| Compound | Space group | System | Method | Remark | Result | experiment |
|---|---|---|---|---|---|---|
| Al4PSb3 | Cmmm | - | r²SCAN | - | volume 20.3 Å³/atom | - |
| rhombohedral ordered HgSe0.4Te0.6 | R3m, no. 160 | biaxially strained by +1% in the (001) plane | Stillinger-Weber (force field) | - | lowest optical phonon at the zone centre (negative if imaginary) 22.43 cm⁻¹ | - |
| LiCl | P63mc | -0.8% uniaxial strain along [0001] | GW (G₀W₀@LDA) | - | theoretical band gap 8.79 eV | unstrained LiCl (NaCl structure, Fm-3m): band gap 9.4 eV |
| tetragonal SnZrPb2O6 | P4mm, no. 99 | - | vdW-DF-C09 | without LO-TO splitting | top optical phonon 773 cm-1 | - |
| ScIn3O6 | R3 | - | SevenNet-0+D3(BJ) (machine-learned potential) | - | elastic constant C44 57.77 GPa; Poisson's ratio (Hill average) 0.341; longitudinal speed of sound in a polycrystal 6.114 km/s; transverse speed of sound in a polycrystal 3.002 km/s; elastic Debye temperature 429.8 K | - |
| orthorhombic VGaO4 | Pmc2_1, no. 26 | - | PET-MAD-S 1.6 (machine-learned potential) | - | volume 10.7 Å³/atom | - |
| hexagonal ordered MnSe0.5Te0.5 | P-6m2, no. 187 | - | DFT-LDA | without LO-TO splitting | top optical phonon 196 cm-1 | - |
| monoclinic Ti3LaSi4 | Pm, no. 6 | biaxially strained by -1.2% in the (010) plane | r²SCAN | - | volume 17.5 Å³/atom | - |
| monoclinic In7Cu2Ag2Au | P2, no. 3 | biaxially strained by -2% in the (001) plane | r²SCAN | - | longest distance from Au to its first shell of neighbours 3.690 Å | - |
| monoclinic WPb2O5 | C2/m, no. 12 | - | GGA-PBEsol | - | energy of formation -1.74 eV/atom | - |
| TiSn3S7Se | P3m1 | -4.5% uniaxial strain along [11-20], other dimensions held | HSE | - | theoretical smallest direct gap 0.397 eV | - |
| V3Mo2N5 | R-3m | - | GGA-PBEsol | - | theoretical band gap 0.00 eV | - |
| monoclinic ordered Sn0.5Si0.5O2 | C2, no. 5 | biaxially strained by -1.5% in the (100) plane | GGA-PBE | - | volume 18.0 Å³/atom | - |
| orthorhombic Co10SmEu | Pmmm, no. 47 | - | PBE+U | - | energy of formation 0.02 eV/atom | - |
| orthorhombic Au2Ag | Immm, no. 71 | biaxially strained by -1.5% in the (001) plane | TPSS | - | density of states within about 0.2 eV of the Fermi level 0.262 states/eV per atom; mean Fermi velocity 12.29 10⁵ m/s | - |
| orthorhombic AgK2Sb | Cmcm, no. 63 | - | WC | - | hole mass (harmonic mean over directions) 1.299 m_e | - |
| monoclinic ordered W0.5Mo0.5S1.5Se0.5 | Cm, no. 8 | +4.5% [001]/[010] shear strain | PBE+D3(BJ) | - | energy relative to the unstrained cell 10.09 meV/atom; shear stress 3.991 GPa | - |
| monoclinic Rb2GeS3 | C2/m, no. 12 | biaxially strained by +3% in the (001) plane | AM05 | - | theoretical band gap 2.16 eV | - |
| SnTaS4 | - | isolated sheet, in-plane uniaxial ε = -1.5%, ⊥ shortest lattice translation | DFT-LDA | - | theoretical band gap 0.00 eV | - |
| trigonal Al4Ir2Ru2Mo | P3m1, no. 156 | - | PET-OMat-S (machine-learned potential) | - | lowest optical phonon at the zone centre (negative if imaginary) 53.55 cm⁻¹ | - |
| HfNb3Si3Ge | Pm | +0.5% uniaxial strain along [010] | PET-MAD-S 1.6 (machine-learned potential) | - | volume 16.0 Å³/atom | - |
| tetragonal ordered CdS0.8Te0.2 | I4/m, no. 87 | - | GGA-PBEsol | doubtful | density of states within about 0.2 eV of the Fermi level 0.130 states/eV per atom | - |
| cubic Pb3NBi | Pm-3m, no. 221 | - | GGA-PBEsol | doubtful | density of states within about 0.2 eV of the Fermi level 0.477 states/eV per atom | - |
| rhombohedral AlFeBi2O6 | R3, no. 146 | +2% uniaxial deformation along [0001] | GGA-PBE | - | volume 12.5 Å³/atom | - |
| monoclinic Si2COS | Cc, no. 9 | -2.4% strain along the [010] axis, no transverse cell relaxation | PBE0@PBE | - | theoretical band gap 4.46 eV | - |
| MoReSe4 | Cm | - | rev-vdW-DF2 | - | energy of formation -0.40 eV/atom | - |
| AgCuPdSb | F-43m | - | PET-MAD-S 1.6 (machine-learned potential) | - | energy of formation 0.01 eV/atom | - |
| Cd2MgSe3 | I-4m2 | - | GGA-PBEsol | without LO-TO splitting | top optical phonon 289 cm-1 | - |
| hexagonal ordered BaZrSe1.5Te1.5 | P-6m2, no. 187 | - | BLYP | - | volume 35.4 Å³/atom | - |
| orthorhombic VScSi2 | Pmma, no. 51 | at a pressure of 7.5 GPa | MACE-MPA-0 (machine-learned potential) | - | volume 13.9 Å³/atom | - |
| AuAl | Pnma | - | GGA-PBE | - | density of states within about 0.2 eV of the Fermi level 0.235 states/eV per atom | - |
| rhombohedral ordered Mg0.25Zn0.75O | R3m, no. 160 | - | DFT-LDA | - | volume 11.6 Å³/atom | - |